Calculated properties

| crystal | space group | case | method | remark | segregation energy from the bulk (charge state +1) to the dislocation core (charge state 0), Fermi level at mid-gap, sign chosen so that positive means attraction [eV] |
|---|---|---|---|---|---|
| hexagonal C1 Si1 | P6<sub>3</sub>mc | Si-site N impurity at the basal 30° Shockley partial dislocation with C core, 4H polytype, Burgers vector 1/3⟨1-100⟩, line along ⟨11-20⟩, glide plane (0001), core structure: glide set, with its core atoms paired along the line, one defect per 12.3 Å of line | dielectric-dependent r2SCAN hybrid on r2SCAN geometries | the same calculation in r2SCAN missed its lab check in Si | 1.80 |